an extra Cu atom in amorphous Ni50Zr50, relaxed from the largest voids, mean over sites by r2SCAN meta-GGA (remark: this method missed its lab check; a learned potential made the glass; single hops understate the barrier to diffusion) => minimum migration energy for one hop 0.72 eV
oxygen vacancy with incorporated fluorine near the interface between amorphous HfO$_{2}$ and the amorphous In$_{3}$GaZn$_{2}$O$_{8}$ beneath it, 2.9 Å deep in a-In$_{3}$GaZn$_{2}$O$_{8}$, measured from interface 1 by r2SCAN meta-GGA (remark: one site in one model; includes a wider rearrangement of the stack; a lower structure may be missing; not checked against measurements) => energy released on binding a free F atom, with the Fermi level at the valence-band maximum of amorphous In$_{3}$GaZn$_{2}$O$_{8}$ 3.65 eV, E$_{b}$(F) at E$_{F}$ = midgap of a-In$_{3}$GaZn$_{2}$O$_{8}$ (vs. free F atom, E$_{b}$ > 0 means bound) 4.24 eV, energy required to remove the F atom to a free atom, with the Fermi level at the CBM of amorphous In$_{3}$GaZn$_{2}$O$_{8}$ 4.83 eV
gaseous TiI2, name: titanium diiodide by PBE0-D3(BJ)//ωB97X-D3(BJ) (remark: not checked against measurements; a ground state's spin is unsure) => adiabatic electron affinity 1.71 eV
clean W(110) surface, reaction HfCp(NMe2)3 → Hf(C5H5)(NMe2)2* + NMe2* (HfCp(NMe2)3 = (cyclopentadienyl)tris(dimethylamido)hafnium) at a full inhibitor layer of isopropanol (bound by iPrOH → C3H7O* + ½ H2; 4.0 per nm²), less one molecule per cell,, supercell area of 1.48 nm² by r2SCAN+rVV10 (remark: an unconfirmed saddle; the inhibitors move aside, over an unknown barrier) => Bader net atomic charge of the reacting W at the saddle point 0.28 e, Bader net atomic charge of the reacting Hf at the saddle point 2.23 e, Bader net atomic charge of the reacting N at the saddle point -1.17 e
RuCl4 + O⁺ + 2e⁻ channel in the electron ionization of gas-phase RuOCl4 by CCSD(T)//ωB97X-D3(BJ) (remark: not checked against measurements; some of this molecule's thresholds have a large triples correction; a ground state's spin is unsure) => thermodynamic energy threshold E$_{thr}$ at 0 K 16.99 eV
amorphous HfO$_{2}$ surface bearing 6.7 OH groups per nm², reaction O-H* + MoO2Cl2 → O-MoOCl2(OH)*, supercell area of 1.19 nm² by r2SCAN+rVV10 (remark: one patch of a glass that a learned potential made) => newly formed H-O bond length in the product 0.96 Å, newly formed Mo-O bond length in the product 1.81 Å
beta-Si3N4 (P63/m), C on Si's site next to interstitial H, net spin 1 μB at charge 0 and 0 μB at charge -1, in a metastable form at charge -1 by HSE06 hybrid DFT (remark: one charge is never the lowest (negative U); it has rearranged away from the named sites; such barriers missed their lab check, and real ones can be far lower) => E$_{b}$ (Marcus), hole capture, q = -1 1.46 eV
amorphous Ga$_{2}$O$_{3}$, O atom (neighbours Ga at 1.84 Å (which has 5 O), Ga at 1.86 Å (4 O), Ga at 1.97 Å (6 O)), pristine, quenched model 3, 1 eV broadening, energies calibrated against the measured ZnO peak by LAK with a full core hole on r2SCAN geometries (remark: not checked against measurements; a learned potential made the glass) => O K-edge absorption intensity at the top of peak 1 of 2 (as a cross section) 1.27 Mb, X-ray absorption cross-section σ at the 2nd of 2 O K-edge peaks 0.95 Mb
isolated neutral He–O diatomic system, ΔE = E$_{pair}$ − ΣE_atom, lowest electronic state identified by scalar-relativistic MP2 (remark: not checked against measurements) => interaction energy at a separation of 0.25 Å 274.9 eV, interaction energy at a separation of 0.3 Å 178.2 eV, interaction energy at a separation of 0.35 Å 117.7 eV, interaction energy at a separation of 0.4 Å 78.73 eV, interaction energy at a separation of 0.45 Å 53.17 eV, interaction energy at a separation of 0.5 Å 36.20 eV
C on O's site in a stack of orthorhombic Hf0.5Zr0.5O2 between TiN(111) electrodes with 5.6 more O per nm², 1.4 Å from the electrode's outer plane at interface 2, at a site bonded to 3 Ti + 1 Zr, 6.3×10¹³ per cm² by r2SCAN meta-GGA (remark: one site in one model) => defect-induced gain in Bader electrons of the electrode -0.52, shortest bond distance from the C atom, to a neighboring Ti 2.09 Å, Bader charge on C -1.91 e
clean Ir(111) surface, Si atom (in Cl2Si; bonded to 2 Cl, and to 3 Ir of the surface) of reacted SiH2Cl2 (split into Cl2Si (on Ir) and 2 × H (on Ir)), surface coverage 0.98 nm⁻² by r2SCAN ΔSCF on r2SCAN+rVV10 geometries (remark: its lab check passed, but had no case like this; other products may be lower) => silicon 2p3/2 electron binding energy below the Fermi level after calibration against a single experimental peak 100.67 eV
rutile TiO2, (111) film strained 50% of the way to the lattice of MoO2, space group C2/c, the ideal rutile cell's axes a ≤ b, single domain at 0 K and fixed strain by GGA-PBEsol (remark: the same calculation in r2SCAN+rVV10 missed its lab check; undoped rutile TiO2 comes out much too soft) => isotropic average of the static dielectric tensor 199, static ε$_{r}$ perpendicular to the film surface 232, ε$_{s}$ along a 128, static dielectric tensor component ε$_{bb}$ 128, c-axis static κ 341
vapor-phase elimination of atomic F from TaFCl to give TaCl by CCSD(T)//ωB97X-D3(BJ) (remark: not checked against measurements; includes a large, rough spin-orbit shift; a ground state's spin is unsure) => bond dissociation energy at 0 K 6.57 eV
a 3-atom Au cluster on Pt(111), lowest heaped or upright form by r2SCAN+rVV10 (remark: the program warned about an electronic state) => shortest Au-Au distance in the cluster 2.60 Å, minimum distance to surface Pt atoms 2.64 Å, Q$_{Bader}$ of the cluster 0.01 e, sum of the Hirshfeld spin moments of the cluster atoms 0.0 μ_B, cluster–support adhesion energy, E$_{adh}$ (gas-phase cluster fixed in the adsorbed geometry as reference, positive for binding) 5.87 eV
polar Pca2₁ phase of HfO$_{2}$ with 6.25 cat.% Al and 6.25 cat.% Nb, (001) thin film under -2% biaxial strain, one quasirandom Hf$_{28}$Al$_{2}$Nb$_{2}$O$_{64}$ supercell by GGA-PBEsol (remark: not checked against measurements) => a lattice parameter 5.126 Å, lattice constant b 4.881 Å, c-axis lattice parameter 5.086 Å
hydrogenated amorphous silicon nitride (SiN:H) with 20% H (modelled as Si44N62H26), reaction Si-H + HBr → Si-Br + H2 of one molecule with one Si-H bond, at one 1.48 Å bond picked for a low transition state, with the attacked Si bonded to H at 1.48, N at 1.72, N at 1.73 and N at 1.75 Å, and the leaving H to 1 Si, with the molecule beside it, before it reacts by r2SCAN+rVV10 (remark: the glass is a bond-switching model) => Si–H distance for the scissile bond (attacked to departing atom) 1.48 Å, distance of the molecule's bromine atom from the attacked silicon atom 4.90 Å, r(Br_mol···H_transferred) 1.48 Å, d(H_leaving–H_transferred) 4.14 Å
reaction MoH2(EtCp)2* → MoH(EtCp)2* + H* on Mo(110) by RPBE//rev-vdW-DF2 (remark: it probably has a faster way to split) => activation barrier relative to the adsorbed reactant 0.21 eV, transition-state energy relative to the gas-phase reactant -1.96 eV
Si-N bond breaking by H2O (aqueous, Si3N4 cluster model Si(NH$_{2}$)$_{2}$F-NHSiH$_{3}$), neat H₂O, associative path, 6 added explicit H₂O by PBE0-D3(BJ)/SMD//B3LYP-D4 (remark: this method missed its lab check; in ωB97M-V/SMD it lies below a neighboring minimum, so is no barrier from that side) => Gibbs free energy of the second transition state (H transfer) relative to the separated reactants at 25 °C 43.1 kJ mol⁻¹, Gibbs free energy change at 25 °C from the separated reactants to the third transition state (2 H transfers) 40.8 kJ mol⁻¹, relative Gibbs energy of TS5 (H transfer, 25 °C, separated reactants = 0) 8.1 kJ mol⁻¹
GaAs, H atom occupying an As lattice site, +2 charge state, H displaced from the lattice site on relaxation, without phonon–carrier scattering by PBEsol (partly with r2SCAN force constants) + T-matrix and Boltzmann transport (remark: the same calculation in r2SCAN missed its lab check on dopants that give free carriers; the defect's scattering is probably a little low; rough, as an atom is too loosely held to be harmonic) => κ$_{ph}$ (T = 300 K, n$_{def}$ = 1 × 10¹⁷ cm⁻³) 35.6 W/mK, k$_{L}$ (300 K, defect conc. 1e18 cm⁻³) 33.2 W/mK, lattice thermal conductivity at room temperature for a defect concentration of 1 × 10¹⁹ cm⁻³ 23.6 W/mK, k$_{ph}$ (300 K, defect conc. 1e20 cm⁻³) 10.7 W/mK, lattice thermal conductivity at room temperature for a defect concentration of 1 × 10²¹ cm⁻³ 3.39 W/mK
amorphous MoO$_{3}$, OH coverage 4.1 nm⁻² (native MoOx model), reaction Ru(dmpd)2 → C14H21Ru* + H* (by C-H scission; Ru(dmpd)2 = bis(2,4-dimethylpentadienyl)ruthenium), surface cell area 1.46 nm², p = 10 Pa by transition-state theory on optB88-vdW//r2SCAN+rVV10 (remark: r2SCAN+rVV10 missed its lab check on sticking probabilities; a by-product's leaving isn't counted; a structure isn't fully relaxed; from a constrained structure, not a true saddle; includes a surface proton's move; its electronic state is in doubt; one patch of a glass that a learned potential made; the product can fall back, so it assumes a further step that takes 1 s; with estimated vibrations) => log10 of net reaction events per site per second at 150 °C, disregarding competing reactions -19.8, log10 of net reaction events per site per second at 250 °C, disregarding competing reactions -16.8, log10 of net reaction events per site per second at 350 °C, disregarding competing reactions -16.9, log10 of net reaction events per site per second at 450 °C, disregarding competing reactions -17.1
dissociation of adsorbed SiH$_{2}$N(CH$_{3}$)$_{2}$ into adsorbed N(CH$_{3}$)$_{2}$ and SiH$_{2}$ on the Si-terminated NiSi$_{2}$(111) surface by harmonic transition-state theory on RPBE//rev-vdW-DF2 => log10 of the forward rate coefficient in s⁻¹ at 200 °C 10.7, log10 of the forward rate coefficient in s⁻¹ at 300 °C 11.2, log10 of the forward rate coefficient in s⁻¹ at 400 °C 11.6, log₁₀(k_−1/s⁻¹), reverse step, per site with θ = 1 for each reacting adsorbate, T = 300 °C 8.4
C40 TaSi2(0001) / 7 atomic planes of N-terminated rock-salt TiN(111) / C40 TaSi2(0001) junction, written from the bottom layer up, lattice-matched with 3:7:3 surface cells, strains up to 3%, close-packed rows misoriented by 17° at the lower interface and 17° at the upper by r2SCAN meta-GGA (remark: an idealized interface) => interfacial separation between TiN and the underlying TaSi$_{2}$ 1.66 Å, shortest interfacial Si-N distance, bottom TaSi$_{2}$ to TiN 1.84 Å, shortest interfacial Si-Ti distance, bottom TaSi$_{2}$ to TiN 2.90 Å, shortest interfacial Ta-N distance, bottom TaSi$_{2}$ to TiN 2.05 Å, shortest interfacial Ta-Ti distance, bottom TaSi$_{2}$ to TiN 2.81 Å
clean NiAl(110) surface, surface Al atom (bonded to 6 Ni and 3 Al, and to Cl of the adsorbate; 0.1 Å above the adsorbate-free surface's top heavy atom) beside intact adsorbed MoOCl4, surface coverage 1.08 nm⁻² by r2SCAN on r2SCAN+rVV10 geometries (remark: may be in another magnetic state; at best metastable, as a reacted form is lower) => Bader effective charge of aluminum in the ground state 1.75 e, net Bader charge of the core-ionized aluminum atom, core-hole charge included 0.34 e
isolated neutral O–Ga diatomic system, ΔE = E$_{pair}$ − ΣE_atom, lowest electronic state identified by scalar-relativistic ωB97M-V (remark: not checked against measurements) => interaction energy at a separation of 0.4 Å 955.9 eV, interaction energy at a separation of 0.45 Å 671.6 eV, interaction energy at a separation of 0.5 Å 483.3 eV, interaction energy at a separation of 0.6 Å 266.7 eV, interaction energy at a separation of 0.7 Å 156.8 eV, interaction energy at a separation of 0.8 Å 94.76 eV
an N vacancy near the interface of Si3N4 on Si(001), 4.3 Å into the amorphous Si3N4 from interface 2, at a site bonded to 3 Si by HSE06 hybrid DFT (remark: one site in one model; this method missed its lab check) => effective Hubbard correlation energy U of the defect at charge 0 0.82 eV
amorphous In-Zn-O with In:Zn = 1:3, H atom (of a hydroxyl; nearest O at 0.976 and 2.73 Å; its O has Zn at 1.96 Å (which has 4 O), In at 2.08 Å (5 O)) at interstitial H (charge -1; as a hydroxyl; nearest metals Zn at 2.4 Å, Zn at 2.4 Å, In at 2.5 Å, In at 2.6 Å and Zn at 3.4 Å) by HSE06 on r2SCAN geometries (remark: such values missed their lab check, which had only other elements; a learned potential made the glass; it may ionize in a larger cell; metals trap two of the electrons, and in HSE06 such forms are almost never as stable as charge +1) => ²H C_Q 0.269 MHz, EFG tensor asymmetry 0.08
isolated neutral Ta–Ir diatomic system, lowest electronic state found, unrestricted calculation by scalar-relativistic r2SCAN (remark: spin-contaminated, so the true ground state's may differ) => number of excess majority-spin electrons at a distance of 0.8 Å 2, number of excess majority-spin electrons at a distance of 0.9 Å 2, number of excess majority-spin electrons at a distance of 1.4 Å 0.00, number of excess majority-spin electrons at a distance of 1.5 Å 0.00, number of excess majority-spin electrons at a distance of 1.6 Å 0.00
coherently strained Re film on a MoS$_{2}$ monolayer, 1-ML overlayer by r2SCAN+rVV10 => workfunction 5.12 eV, shortest adlayer–S(substrate) interatomic distance, first adlayer 2.29 Å, atoms-in-molecules (AIM) charge per atom of the first layer 0.41 e, magnitude of the Hirshfeld spin moment per top-layer atom 0.00 μ_B, top-layer d-band center, ε$_{d}$ − E$_{F}$ -1.12 eV
amorphous phase of InGaZnO$_{4}$ (270 K/ps quench), H atom (of a hydroxyl; nearest O at 1.022 and 1.55 Å; its O has In at 2.12 Å (which has 6 O), In at 2.30 Å (6 O), In at 2.41 Å (4 O)) at interstitial H (charge -1; as a hydroxyl; nearest metals Zn at 2.6 Å, In at 2.7 Å, In at 2.7 Å, In at 2.7 Å and In at 2.9 Å) by HSE06 on r2SCAN geometries (remark: such values missed their lab check, which had only other elements; a learned potential made the glass; it may ionize in a larger cell; metals trap two of the electrons, and in HSE06 such forms are almost never as stable as charge +1) => ²H C_Q 0.147 MHz, EFG tensor asymmetry 0.05
zinc-blende GaP (F-43m), B on P's site, charge -2 by GGA-PBEsol => B self-force constant (same in all directions) 14.5 eV/Å²
elementary step Al(C$_{2}$H$_{5}$)$_{3}$* → Al(C$_{2}$H$_{5}$)$_{2}$* + C$_{2}$H$_{5}$* on CoAl(110) with mixed Al/Co termination by optB88-vdW//rev-vdW-DF2 (remark: this method puts whole depositions too far uphill) => reaction energy for separately adsorbed reactants and products -0.42 eV
gaseous methyltrioxorhenium (ReO3Me), Re atom (bonded to 3 O and C), isolated gas-phase molecule by PBEsol ΔSCF on r2SCAN+rVV10 geometries (remark: its lab check passed, but lacked some of these elements; its calibration, in a metal, may not carry over; less sure for a transition metal in a compound) => Re 4f7/2 CEBE (vs. vacuum, calibrated to one measured line) 52.36 eV